Calculated properties

| compound | space group | system | method | remark | computed VBM–CBM gap [eV] | expt. |
|---|---|---|---|---|---|---|
| CuGa4AlTe8 | #111 | - | DFT (PBEsol) | - | 0.2 | - |
| Mg4RhCu | I422 | - | LDA (VWN) | - | 0.0 | - |
| VMo | #221 | - | HSE12 | - | 0.0 | - |
| CN2OS2 | #19 | - | MVS | - | 2.6 | - |
| iridium monoboride (IrB) | #194 | - | HSEsol | - | 0.0 | - |
| CaY2Zn2Au | I4mm | - | hybrid DFT (HSE06) | - | 0.0 | - |
| CuNiO2 | #12 | biaxial ε∥ = -1%, (001) plane | hybrid DFT (HSE06) | doubtful | 2.4 | CuNiO2 (phase not stated): band gap 2.4 eV (sol-gel film, grain size 115 nm) |
| ordered CuS0.25Se0.25Te0.5 | #156 | biaxial ε∥ = +3%, (10-10) plane | optB88-vdW | - | 0.0 | - |
| rubidium tetrafluorozincate (Rb2ZnF4) | #139 | in the Rb2CdF4 lattice | HSE12 | - | 6.9 | - |
| ordered Cd0.25Hg0.25Zn0.5O | #160 | - | r2SCAN+D3(BJ)-ATM | - | 0.0 | - |
| CsLuO2 | P63/mmc | - | hybrid DFT (HSE06) | - | 4.0 | - |
| SrPb2O2I2 | #12 | - | DFT-LDA | - | 2.3 | - |